Calculations on substitutional germanium on the carbon site (next to 2 Hf and 4 Ti) in monoclinic Ti3Hf2C2N3 (C2) (1 out of 10) with GGA-PBEsol yield a substitution energy of 3.83 eV.